Simulation summary

1. second intermediate in the aqueous cleavage of the Si-As bond of SiH2(OH)-AsH2 (a cluster model of arsenic-doped silicon) by water (helped by NH3), 3 further explicit waters, etchant at 1 mol/L, associative path; at this point: with the bond broken and a new group on the center: B3LYP-D4/C-PCM length of the Si–As bond to the leaving group 4.359 Å